| Crystal | Space group | System | Method | Workfunction [eV] |
|---|---|---|---|---|
| Pd-Cu-Al compound Pd4CuAl3 | P4/mmm | (110) slab, film thickness 10.7 Å | HSE06 | 4.7 |